Calculated properties

Task: estimate the ωB97M-V//ωB97X-D3(BJ) result for the Cl⁻ + WF$_{2}$Cl$_{3}$⁺ ion-pair channel of gas-phase WF$_{2}$Cl$_{4}$ under electron impact (remark: not checked against measurements).
Answer: thermodynamic energy threshold E$_{thr}$ at 0 K 7.42 eV

Task: estimate the r²SCAN-D4//ωB97X-D3(BJ) result for F⁻ formation from gaseous CF$_{3}$OCF=CF$_{2}$ by electron-induced ion-pair dissociation, leaving CF$_{3}$OCCF$_{2}$⁺ (parent molecule: perfluoro(methyl vinyl ether)) (remark: not checked against measurements).
Answer: thermodynamic energy threshold E$_{thr}$ at 0 K 10.71 eV

Q: What does r²SCAN-D4//ωB97X-D3(BJ) give for the gas-phase dissociative ionization e⁻ + BMe2(OtBu) → BMe2 + OtBu⁺ (rearranged) + 2 e⁻ (remark: not checked against measurements)?
A: The thermodynamic energy threshold E$_{thr}$ at 0 K is 11.35 eV.

Q: What does B2GP-PLYP-D3(BJ)//ωB97X-D3(BJ) give for electron-impact dissociative attachment of MoO$_{2}$Cl(OH) gas forming MoOCl(OH) and O⁻ (remark: not checked against measurements)?
A: The thermodynamic energy threshold E$_{thr}$ at 0 K is 5.20 eV.

Q: What does ωB97M-V//ωB97X-D3(BJ) give for dissociative electron attachment to gas-phase RuH$_{2}$(CO)$_{2}$ yielding RuH(CO)$_{2}$⁻ + H (remark: not checked against measurements)?
A: The thermodynamic energy threshold E$_{thr}$ at 0 K is 1.37 eV.

Q: What does B2GP-PLYP-D3(BJ)//ωB97X-D3(BJ) give for the process RhS$_{2}$(g) + e⁻ → RhS(g) + S⁺(g) + 2e⁻ (remark: not checked against measurements; a ground state's spin is unsure; a species has a lower, rearranged form)?
A: The thermodynamic energy threshold E$_{thr}$ at 0 K is 13.66 eV.

Q: What does ωB97M-V//ωB97X-D3(BJ) give for the gas-phase dissociative electron attachment e⁻ + InCl(NMe2) → In(NMe2) + Cl⁻ (remark: not checked against measurements)?
A: The thermodynamic energy threshold E$_{thr}$ at 0 K is -1.12 eV.

Task: estimate the B2GP-PLYP-D3(BJ)//ωB97X-D3(BJ) result for the gas-phase dissociative electron attachment e⁻ + Ti(MeCp)F3 → Ti(MeCp)F2 + F⁻ (remark: not checked against measurements).
Answer: thermodynamic energy threshold E$_{thr}$ at 0 K 2.07 eV

Task: estimate the r²SCAN-D4//ωB97X-D3(BJ) result for the gas-phase dissociative ionization e⁻ + As(NMe2)3 → As(NMe2)2 + NMe2⁺ + 2 e⁻ (remark: not checked against measurements; a ground state's spin is unsure; the ion is taken intact, though it has a lower isomer).
Answer: thermodynamic energy threshold E$_{thr}$ at 0 K 10.76 eV

Q: What does B2GP-PLYP-D3(BJ)//ωB97X-D3(BJ) give for the gas-phase dissociative ionization e⁻ + BMe2F → BMe2⁺ + F + 2 e⁻ (remark: not checked against measurements)?
A: The thermodynamic energy threshold E$_{thr}$ at 0 K is 13.24 eV.

Task: estimate the B2GP-PLYP-D3(BJ)//ωB97X-D3(BJ) result for the gas-phase dissociative electron attachment e⁻ + Sn(OEt) → Sn + OEt⁻ (remark: not checked against measurements; an atom's spin-orbit lowering may be too small).
Answer: thermodynamic energy threshold E$_{thr}$ at 0 K 1.60 eV

Q: What does PBE0-D3(BJ)//ωB97X-D3(BJ) give for the gas-phase dissociative ionization e⁻ + Al(nPr)Cl → Al(nPr)⁺ + Cl + 2 e⁻ (remark: not checked against measurements)?
A: The thermodynamic energy threshold E$_{thr}$ at 0 K is 10.99 eV.

Q: What does PBE0-D3(BJ)//ωB97X-D3(BJ) give for the gas-phase reaction e + SO(OH) → OH⁺ + SO + 2e (remark: not checked against measurements)?
A: The thermodynamic energy threshold E$_{thr}$ at 0 K is 15.82 eV.

Q: What does CCSD(T)//ωB97X-D3(BJ) give for gas-phase dissociative attachment (e + CH$_{2}$FCH=CH$_{2}$ → H + CHFCHCH$_{2}$⁻) (parent molecule: 3-fluoropropene) (remark: not checked against measurements)?
A: The thermodynamic energy threshold E$_{thr}$ at 0 K is 3.08 eV.

Q: What does CCSD(T)//ωB97X-D3(BJ) give for the Br⁻ + Fe(CO)$_{2}$⁺ ion-pair channel of gas-phase FeBr(CO)$_{2}$ under electron impact (remark: not checked against measurements; a ground state's spin is unsure)?
A: The thermodynamic energy threshold E$_{thr}$ at 0 K is 6.83 eV.

Q: What does B2GP-PLYP-D3(BJ)//ωB97X-D3(BJ) give for the gas-phase dissociative ionization e⁻ + La(vinyl)Cl2 → LaCl2⁺ + C2H3 + 2 e⁻ (remark: not checked against measurements)?
A: The thermodynamic energy threshold E$_{thr}$ at 0 K is 9.36 eV.

Task: estimate the CCSD(T)//ωB97X-D3(BJ) result for electron-impact dissociative attachment of AcOH gas forming OAc and H⁻ (parent molecule: acetic acid) (remark: not checked against measurements).
Answer: thermodynamic energy threshold E$_{thr}$ at 0 K 3.94 eV

Q: What does PBE0-D3(BJ)//ωB97X-D3(BJ) give for the gas-phase dissociative electron attachment e⁻ + CH2=CMeCOOMe → CH3C(CH2)C(O)OCH2⁻ + H (parent molecule: methyl methacrylate) (remark: not checked against measurements)?
A: The thermodynamic energy threshold E$_{thr}$ at 0 K is 3.47 eV.

Q: What does r²SCAN-D4//ωB97X-D3(BJ) give for e + SO$_{2}$F$_{2}$ → O + SOF$_{2}$+ + 2e (dissociative ionization, gas phase) (remark: not checked against measurements)?
A: The thermodynamic energy threshold E$_{thr}$ at 0 K is 16.19 eV.

Task: estimate the B2GP-PLYP-D3(BJ)//ωB97X-D3(BJ) result for the gas-phase dissociative electron attachment e⁻ + Co(allyl) → Co⁻ + allyl (remark: not checked against measurements).
Answer: thermodynamic energy threshold E$_{thr}$ at 0 K 0.97 eV

Task: estimate the PBE0-D3(BJ)//ωB97X-D3(BJ) result for the gas-phase dissociative ionization e⁻ + PCl2Br → PClBr + Cl⁺ + 2 e⁻ (remark: not checked against measurements).
Answer: thermodynamic energy threshold E$_{thr}$ at 0 K 16.18 eV

Q: What does PBE0-D3(BJ)//ωB97X-D3(BJ) give for the gas-phase dissociative ionization e⁻ + ZrCl3(NC4H8) → ZrCl3 + NC4H8⁺ (rearranged) + 2 e⁻ (ligand: pyrrolidino) (remark: not checked against measurements)?
A: The thermodynamic energy threshold E$_{thr}$ at 0 K is 9.02 eV.

Q: What does PBE0-D3(BJ)//ωB97X-D3(BJ) give for the process AsO$_{2}$H(g) + e⁻ → AsO$_{2}$(g) + H⁺(g) + 2e⁻ (remark: not checked against measurements)?
A: The thermodynamic energy threshold E$_{thr}$ at 0 K is 15.98 eV.

Task: estimate the B2GP-PLYP-D3(BJ)//ωB97X-D3(BJ) result for the gas-phase dissociative electron attachment e⁻ + AlMe2(SMe) → AlMe2 + SMe⁻ (remark: not checked against measurements).
Answer: thermodynamic energy threshold E$_{thr}$ at 0 K 2.18 eV

Q: What does ωB97M-V//ωB97X-D3(BJ) give for the gas-phase ion-pair formation e⁻ + BMe2(SiCl3) → BMe(SiCl3)⁺ + CH3⁻ + e⁻ (remark: not checked against measurements)?
A: The thermodynamic energy threshold E$_{thr}$ at 0 K is 11.24 eV.

Q: What does B2GP-PLYP-D3(BJ)//ωB97X-D3(BJ) give for the gas-phase dissociative ionization e⁻ + BH2(NHMe) → BH(NHMe) + H⁺ + 2 e⁻ (remark: not checked against measurements)?
A: The thermodynamic energy threshold E$_{thr}$ at 0 K is 18.03 eV.

Q: What does CCSD(T)//ωB97X-D3(BJ) give for the gas-phase dissociative ionization e⁻ + GeH(vinyl) → GeH + C2H3⁺ + 2 e⁻ (remark: not checked against measurements)?
A: The thermodynamic energy threshold E$_{thr}$ at 0 K is 11.78 eV.

Task: estimate the B2GP-PLYP-D3(BJ)//ωB97X-D3(BJ) result for the gas-phase dissociative electron attachment e⁻ + Nb(NEt2)3 → Nb(NEt2)2 + NEt2⁻ (remark: not checked against measurements).
Answer: thermodynamic energy threshold E$_{thr}$ at 0 K 2.69 eV

Q: What does B2GP-PLYP-D3(BJ)//ωB97X-D3(BJ) give for the process HfCl$_{3}$Br(g) + e⁻ → HfCl$_{3}$(g) + Br⁺(g) + 2e⁻ (remark: not checked against measurements)?
A: The thermodynamic energy threshold E$_{thr}$ at 0 K is 16.28 eV.

Task: estimate the B2GP-PLYP-D3(BJ)//ωB97X-D3(BJ) result for the gas-phase dissociative ionization e⁻ + AlMe(AsH3) → Al(AsH3) + CH3⁺ + 2 e⁻ (remark: not checked against measurements).
Answer: thermodynamic energy threshold E$_{thr}$ at 0 K 12.62 eV

Task: estimate the r²SCAN-D4//ωB97X-D3(BJ) result for the Cl⁻ + MoF$_{4}$Cl⁺ ion-pair channel of gas-phase MoF$_{4}$Cl$_{2}$ under electron impact (remark: not checked against measurements).
Answer: thermodynamic energy threshold E$_{thr}$ at 0 K 8.10 eV

Q: What does CCSD(T)//ωB97X-D3(BJ) give for the process AsS$_{2}$(g) + e⁻ → AsS(g) + S⁺(g) + 2e⁻ (remark: not checked against measurements)?
A: The thermodynamic energy threshold E$_{thr}$ at 0 K is 12.77 eV.